Simulation summary

| Crystal | Case | Method | Remark | Activation energy for motion of an equal area of pristine domain wall [eV] |
|---|---|---|---|---|
| C_N at the 180° domain wall parallel to (21-30) in hexagonal wurtzite AlN | defect of charge -1, one per 82 Å² of domain wall, +2% biaxial strain at right angles to the polar axis, IDB* advancing by moving its pre-existing kinks (one every 2½ cells) | PBEsol on r2SCAN+rVV10 geometries | not checked against measurements | 0.752 |
| N impurity replacing O at the 180° DW on (010) in the polar o-phase (Pca2_1) of HfO2 | with the tetragonal pattern reversed and the polar layers in register, which is locally Pbca, at +1% biaxial strain across the polar axis, charge -1, defect at (0.25, 0.25, 0.25) of the non-polar parent's cell, 4-fold O site, one defect per 53 Å² of wall, wall moving with oxygen crossing the cation plane | r2SCAN on r2SCAN+rVV10 geometries | not checked against measurements | 0.898 |
| Zn_Al at the 180° domain wall parallel to (21-30) in hexagonal wurtzite AlN | IDB* model, kink interval 2½ cells, step mechanism: kink motion, charge: -1, wall area per defect: 82 Å² | r2SCAN+rVV10 | not checked against measurements | 1.025 |
| La impurity replacing Hf at the 180° DW on (110) in the polar o-phase (Pca2_1) of Hf0.5Zr0.5O2 | with the tetragonal pattern reversed and the polar layers in register, cations ordered in planes that alternate along c, charge -1, defect at (0, 0, 0) of the non-polar parent's cell, one defect per 74 Å² of wall, wall moving with oxygen crossing the cation plane | r2SCAN+rVV10 | not checked against measurements; depends on the cell's width | 0.245 |
| O–H⁺ bonded proton at the (010)-plane 180° domain wall in Pca2₁ orthorhombic HfO2 | with the tetragonal pattern reversed and the polar layers in register, which is locally Pbca, charge +1, defect at (0.25, 0.25, 0.25) of the non-polar parent's cell, 4-fold O site, one defect per 53 Å² of wall, wall moving with oxygen staying in its cation tetrahedron | r2SCAN on r2SCAN+rVV10 geometries | not checked against measurements | 2.063 |
| Al impurity replacing Hf at the 180° DW on (010) in the polar o-phase (Pca2_1) of Hf0.5Zr0.5O2 | with the tetragonal pattern reversed and the polar layers in register, which is locally Pbca, cations ordered in planes that alternate along c, at +1% biaxial strain across the polar axis, charge -1, defect at (0, 0, 0) of the non-polar parent's cell, one defect per 53 Å² of wall, wall moving with oxygen crossing the cation plane | r2SCAN on r2SCAN+rVV10 geometries | not checked against measurements | 0.820 |
| Mg_Al at the 180° domain wall parallel to (10-10) in hexagonal wurtzite AlN | IDB* zigzag inversion boundary, net charge -1 on the defect, defect density on the wall 1 per 185 Å², wall moving as a whole flat front | HSE06 on r2SCAN+rVV10 geometries | not checked against measurements | 5.947 |
| missing O atom at the (100) 180° domain wall of ferroelectric orthorhombic ZrO2 (space group Pca2₁) | with the tetragonal pattern reversed and the polar layers in register, charge +2, defect at (0.25, 0.75, 0.25) of the non-polar parent's cell, 3-fold O site, one defect per 51 Å² of wall, wall moving with oxygen crossing the cation plane | PBEsol on r2SCAN+rVV10 geometries | not checked against measurements | 0.086 |
| Zr_Al at the 180° domain wall parallel to (10-10) in hexagonal wurtzite AlN | IDB* zigzag inversion boundary, net charge +1 on the defect, defect density on the wall 1 per 93 Å², wall moving as a whole flat front | HSE06 on r2SCAN+rVV10 geometries | not checked against measurements | 3.071 |
| Nb in place of Ga at the 180° domain wall on (21-30) in wurtzite GaN | an IDB* with a kink every 2½ cells, whose step moves those kinks, charge +2, one defect per 87 Å² of wall | r2SCAN on r2SCAN+rVV10 geometries | not checked against measurements | 1.135 |
| Sc_Al–V_N complex at the 180° (10-10) domain wall in wurtzite AlN | IDB* zigzag wall, q = +1, defect sites (0.333, 0.667, 0) and (-0.333, 0.333, 0) in the paraelectric reference cell, 185 Å² of wall per defect, wall kept planar as it moves | LDA on r2SCAN+rVV10 geometries | not checked against measurements | 5.791 |
| interstitial Li at the 180° domain wall on (010) in polar orthorhombic (Pca21) Hf0.5Zr0.5O2 | with tetragonal displacements inverted across the wall and no slip of the polar layers, giving local Pbca order, alternating cation planes normal to c, charge state +1, defect occupying (0, 0, 0.5) in reduced coordinates of the nonpolar parent, 53 Å² of wall per defect, wall motion taking oxygen across the cation plane | r2SCAN+rVV10 | not checked against measurements | 0.743 |
| N impurity replacing O at the 180° DW on (100) in the polar o-phase (Pca2_1) of Hf0.5Zr0.5O2 | with the tetragonal pattern reversed and the polar layers in register, cations ordered in planes that alternate along c, charge -1, defect at (0.25, 0.75, 0.25) of the non-polar parent's cell, 3-fold O site, one defect per 51 Å² of wall, wall moving with oxygen crossing the cation plane | r2SCAN on r2SCAN+rVV10 geometries | not checked against measurements | 0.105 |
| Al impurity replacing Hf at the 180° DW on (100) in the polar o-phase (Pca2_1) of HfO2 | unflipped tetragonal distortion, zero polar-layer shift across the wall, q = -1, defect at x = 0.5, y = 0, z = 0.5 of the nonpolar parent cell, areal density 1/(51 Å²) on the wall, wall migration with oxygen remaining in the same tetrahedral hole | r2SCAN on r2SCAN+rVV10 geometries | not checked against measurements; depends on the cell's width | 0.321 |
| complex of one Hf-site Y dopant and one O vacancy at the (011)-oriented head-to-tail 90° domain wall of polar orthorhombic Hf0.5Zr0.5O2 (Pca21) | a twin that exchanges b and c, by the operation (a,c,b), cations ordered in planes that alternate along a, charge +1, defect at (0, 0, 0) and (0.25, -0.25, -0.25) of the non-polar parent's cell, 3-fold O site, one defect per 75 Å² of wall, wall moving with oxygen staying in its cation tetrahedron | LDA on r2SCAN+rVV10 geometries | not checked against measurements | 0.088 |
| Si_Ga at the 180° domain wall parallel to (10-10) in hexagonal wurtzite GaN | IDB* zigzag inversion boundary, net charge +1 on the defect, defect density on the wall 1 per 99 Å², wall moving as a whole flat front | r2SCAN+rVV10 | not checked against measurements | 3.439 |